First-principles data

Crystal; System; Functional; Remark; Initial-state O 1s core-level shift (CLS) from the mean O binding energy in the defect-free film [eV]; O 1s BE shift (initial state only, same atom, defective minus pristine) [eV]
amorphous InGaZnO4 (cooled at 270 K/ps); "O atom (neighbours Ga at 1.84 Å (which has 4 O), Zn at 2.02 Å (4 O), In at 2.03 Å (4 O); 3.01 Å from the defect) at an O vacancy (charge 0; the missing O was bonded to 1 In and 2 Zn; nearest metals Zn at 1.7 Å, Zn at 1.7 Å, In at 2.5 Å, Ga at 3.6 Å and Zn at 3.6 Å)"; DFT-r2SCAN; "not checked against measurements; a learned potential made the glass; with the core hole its sign may differ"; 0.15; 0.32